DFT results

r2SCAN+rVV10 run on tetragonal TiNiPd2 (space group P4/mmm), under an applied pressure of 3 GPa finished: average volume per atom = 13.3 Å^3/atom
vdW-DF3-opt1 run on tetragonal Be2SnPbSb4 (space group I-4) finished: average volume per atom = 28.0 Å^3/atom